Calculated properties

compound & space group & system & functional & remark & result \\
\hline
anatase TiO2 & I4_1/amd & Cu substitutional on Ti (CuTi), charge +1, spin 2, about Cs symmetry, nucleus: Ti with 6 O at 1.84 to 2.28 Å, 3.32 Å from the atom with the most spin & PBEsol on HSE06 geometries & not checked against measurements; a lower, rearranged state exists & quadrupole coupling eQVzz/h of ⁴⁷Ti 35.1 MHz \\
4H-SiC & - & vacancy–Ti complex (VSi–TiSi), 4H polytype, charge -2, spin 1, on the hexagonal site of Si and the quasi-cubic site of Si, about Cs symmetry, nucleus: Ti with 4 C at 1.85 to 2.10 Å, part of the defect, 4.4 Å from the atom with the most spin & PBEsol on HSE06 geometries & not checked against measurements & quadrupole coupling eQVzz/h of ⁴⁷Ti -39.8 MHz \\
monoclinic HfO2 & P2_1/c & Ti substitutional on Hf (TiHf), charge -2, spin 1, about C1 symmetry, nucleus: Ti with 7 O at 2.14 to 2.34 Å, part of the defect and with the most spin & PBEsol on HSE06 geometries & not checked against measurements & quadrupole coupling eQVzz/h of ⁴⁷Ti -19.6 MHz \\
wurtzite GaN & - & Ti interstitial (Ti_i), charge +1, spin 3/2, about C3v symmetry, nucleus: Ti with 6 N at 2.18 to 2.38 Å and 6 Ga at 2.34 to 2.56 Å, part of the defect and with the most spin & r2SCAN on HSE06 geometries & not checked against measurements; the ground state is unsure & quadrupole coupling eQVzz/h of ⁴⁷Ti 6.28 MHz \\
β-Si3N4 & - & vacancy–Ti complex (VN–TiSi), charge 0, spin 1/2, on the N site with 3 Si at a mean 1.73 Å, about Cs symmetry, nucleus: Ti with 4 N at 1.91 to 2.75 Å, part of the defect and with the most spin & PBEsol on HSE06 geometries & not checked against measurements & quadrupole coupling eQVzz/h of ⁴⁷Ti 17.6 MHz \\
m-ZrO2 & - & Ti substitutional on Zr (TiZr), charge -2, spin 1, about C1 symmetry, nucleus: Ti with 7 O at 2.15 to 2.35 Å, part of the defect and with the most spin & DD-PBE0 on HSE06 geometries & not checked against measurements & quadrupole coupling eQVzz/h of ⁴⁷Ti -20.3 MHz \\
antiferrodistortive SrTiO3 & - & missing Ti atom (VTi), charge -3, spin 1/2, about C1 symmetry, nucleus: Ti with 6 O at 1.86 to 2.06 Å, 1.94 Å from the atom with the most spin & r2SCAN on HSE06 geometries & this charge is never the stable one; some of the distortion may be the host's own & quadrupole coupling eQVzz/h of ⁴⁷Ti 27.4 MHz; net spin on the atom (in its Voronoi cell) -0.033 electrons \\